Computed values

tetragonal Ru2N in P4_2/mnm by PET-OMat-S (machine-learned potential) → energy of formation 0.42 eV/atom
rhombohedral ZrHfO4 in R-3m by DFT-PBEsol → energy of formation -3.57 eV/atom
RbKAl2F8 in Cmmm by DFT-PBEsol → energy of formation -3.38 eV/atom
trigonal W2SSe3 in P3m1 by PET-OMat-S (machine-learned potential) (remark: doubtful: it includes the strain energy of another functional's geometry) → energy of formation -0.59 eV/atom
monoclinic NbTa3N4O4 in Cm by DFT-PBEsol → energy of formation -1.96 eV/atom
Nb3TaO8 in C222 by DFT (LDA) (remark: doubtful: it includes the strain energy of another functional's geometry) → energy of formation -2.96 eV/atom
monoclinic Fe2Cr2Li3O8 in C2/m by PBE+U → energy of formation -2.07 eV/atom
orthorhombic LiBSTe in Pmm2 by PBE+D3(BJ) (remark: doubtful: it includes the strain energy of another functional's geometry) → energy of formation -0.38 eV/atom
PbMgSSe in Pmm2 by DFT-PBE → energy of formation -0.81 eV/atom
willemite-II Si3N4 in I-43d by PW91 (remark: doubtful: it includes the strain energy of another functional's geometry) → energy of formation -0.95 eV/atom; vs measured: Si3N4 (phase not stated): formation enthalpy = -787.8 kJ/mol (298.15 K)
trigonal Al3NiRhIr in P3m1 by SevenNet-0 (machine-learned potential) → energy of formation -0.92 eV/atom
trigonal Ge2Mo3C3Sn2 in P3m1 by rev-vdW-DF2 → energy of formation 0.47 eV/atom
tetragonal Pb4As2O in I4/mmm by MACE-MPA-0 (machine-learned potential) → energy of formation -0.21 eV/atom
CaF2-type NiSi2 by DFT-PBEsol → energy of formation -0.45 eV/atom; vs measured: formation enthalpy = -94.2 kJ/mol (298 K)
monoclinic Co11Mg3As6P in Pm by DFT-PBE → energy of formation -0.33 eV/atom
SnSi2GeO8 in P2 by MACE-MPA-0 (machine-learned potential) → energy of formation -2.18 eV/atom